Computed values

At the sX-LDA level, Al1 O3 V1 (P2$_1$/m, no. 11) (remark: not the ground state) shows a maximum local spin moment of 1.976 Bohr magnetons.
At the HISS+SOC level, SnPtO4 (I41md) shows a computed E$_g$ (direct) of 3.863 eV.
At the r2SCAN level, a (110) slab of Ag1 Pt1 Y2 (P4/mmm, no. 123) (film thickness 9.9 Å) (remark: doubtful) shows a density of states within about 0.2 eV of the Fermi energy of 0.724 states/eV per atom.
At the r2SCAN level, a Sb-for-Te substitution in a sheet of S4 Te1 Zr1 (substituted fraction x = 1/6) shows a computed widest gap in the density of states around E$_F$ of 1.051 eV and a computed HOMO-LUMO gap of 0.000 eV.
According to HSE06, Al substituting for Zn (site 1 of 2) in Ca2Zn3 (Immm) (8.33% Al) has a density of states within about 0.4 eV of the Fermi energy of 0.419 states/eV per atom.
At the PBEsol level, a (100) slab of Ge1 Ni5 (C2/m, no. 12) (film thickness 3.7 Å) shows a surface energy γ of 2.56 J/m^2.
At the PET-OMat-S (machine-learned potential) level, a neutral vacancy on the In sublattice in Au1 In2 Na3 (Fd$\bar{3}$m, no. 227) (pure-element reservoirs, 24-atom supercell) shows a defect formation enthalpy ΔH$_f$ of 0.73 eV.
According to r2SCAN, Nb8As3P5 (Amm2) has a cell parameter a of 3.379 Å, a unit-cell parameter b of 6.776 Å and a lattice constant c of 23.18 Å.
At the r2SCAN level, a neutral vacancy on the F sublattice (site 1 of 2) in Cl1 Cs5 F4 (C2/m, no. 12) (30-site supercell) shows a total spin magnetic moment of the cell of 1 Bohr magnetons and a maximum local spin moment of 0.024 Bohr magnetons.
According to PET-MAD-S 1.6 (machine-learned potential), Sb5 Sc6 Te1 (C2/m, no. 12) (remark: without LO-TO splitting) has a maximum zone-center phonon frequency (no LO-TO splitting) of 214 1/cm.
At the HSE06 level, a (100) slab of ordered Ta$_{0.875}$Nb$_{0.125}$ (I4/mmm, no. 139) (film thickness 4.6 Å) shows a work function Φ of 4.68 eV.
According to LDA, a (11$\bar{2}$0) slab of Ag1 Cl6 Cs1 Sn1 (P312, no. 149) (film thickness 6.8 Å) has an EA of 5.19 eV.
According to HSE06, Y2HfZrZn12 (P-6m2) has a density of states within about 0.4 eV of the Fermi energy of 0.331 states/eV per atom.
According to HISS, N1 Ta1 (P$\bar{6}$2m, no. 189) has a density of states within about 0.4 eV of the Fermi energy of 0.070 states/eV per atom.
According to r²SCAN+SOC, a neutral vacancy on the Pt sublattice (site 2 of 6) in Ag2 Pt3 (P1, no. 1) (30-site supercell) has a density of states within about 0.4 eV of the Fermi energy of 0.768 states/eV per atom.
According to HSE06, a (10$\bar{1}$0) slab of In2 N1 Ti6 (P$\bar{3}$m1, no. 164) (film thickness 15.3 Å) has a density of states within about 0.2 eV of the Fermi energy of 0.774 states/eV per atom.
According to LDA, neutral interstitial Cd in Ba1 Cd1 O1 Se1 (P6$_3$mc, no. 186) (32-site supercell) has a computed widest gap in the density of states around E$_F$ of 0.807 eV and a computed HOMO-LUMO gap of 0.357 eV.
According to DD-r²SCANH, a Rh-for-Ta substitution in O5 Ta2 (Pmmn, no. 59) (25% Rh doping) (remark: doubtful: the moment doesn't fit the electron count, so bands are partly filled on this k-mesh) has a computed HOMO-LUMO gap of 0.000 eV, a total spin magnetic moment of the cell of 1.625 Bohr magnetons and a maximum local spin moment of 0.701 Bohr magnetons.
At the PBEsol level, a neutral vacancy on the Ga sublattice (site 1 of 2) in Al1 As6 Ga5 (P31m, no. 157) (pure-element reservoirs, 36-atom supercell) shows a defect formation enthalpy ΔH$_f$ of 3.19 eV.
At the vdW-DF-cx level, an Ag-for-Mn substitution in defect chalcopyrite MnGa$_2$Se$_4$ (substituted fraction x = 1/5) shows a total spin magnetic moment of the cell of 19.07 Bohr magnetons and a maximum local spin moment of 4.349 Bohr magnetons.
At the PBEsol level, Al1 Mn1 (I4$_1$/amd, no. 141) shows a formation energy per atom of -0.17 eV per atom. Measurements on Al1 Mn1 (phase not stated) find a formation enthalpy of -43.4 kJ/mol, or -0.225 eV/atom.
At the SevenNet-0 (machine-learned potential) level, Co2 Nb3 W1 (P4/mmm, no. 123) shows a volume of 15.5 Å3/atom.
According to PET-MAD-S 1.6+D3(BJ) (machine-learned potential), a Si-for-C substitution in C1 Se1 Y2 (P6$_3$/mmc, no. 194) (substituted fraction x = 1/8) has a substitutional energy of 0.80 eV.
At the WC level, a (111) slab of Mn3 Rh1 (Pm$\bar{3}$m, no. 221) (film thickness 8.2 Å) shows a work function Φ of 4.85 eV.
At the HSE06 level, Cu1 F6 Li1 Na1 (P312, no. 149) shows a density of states within about 0.2 eV of the Fermi energy of 0.482 states/eV per atom, a spin polarization P close to the Fermi level of 100 % and a maximum local spin moment of 0.847 Bohr magnetons.
According to PBEsol, a P-for-Se substitution (site 1 of 2) in ordered HgS$_{0.25}$Se$_{0.75}$ (Pmm2, no. 25) (substituted fraction x = 1/12) has a substitutional energy of 1.05 eV.
At the HSE06 level, Au1 Pt4 Sn1 (P2$_1$/m, no. 11) shows a computed bandgap energy of 0.00 eV.
At the BEEF-vdW level, CdHgZn3Te5 (R3m) (remark: doubtful: it includes the strain energy of another functional's geometry) shows a formation energy per atom of -0.35 eV per atom.
According to HSE06, the (10-10) surface of LaRuIn (P-62m) (6.4 Å film) has a work function Φ of 2.80 eV.
At the r2SCAN level, La6 Ni1 Sn2 (P31m, no. 157) shows a cell parameter a of 8.460 Å and a lattice constant c of 4.514 Å.
According to PBEsol, a Ni-for-Al substitution (site 2 of 2) in grossite CaAl$_4$O$_7$ (substituted fraction x = 1/16) has a total spin magnetic moment of the cell of 3 Bohr magnetons and a maximum local spin moment of 1.819 Bohr magnetons.
According to r2SCAN, a Zn-for-B substitution (site 2 of 5) in Al2 B5 N7 (R3m, no. 160) (20% Zn doping) has a cell parameter a of 2.782 Å, a lattice constant c of 49.38 Å, a ⟨d$_{NN}$⟩ (dopant site, 4-fold coordination) of 1.933 Å and a change in average atomic volume of 10.09 %.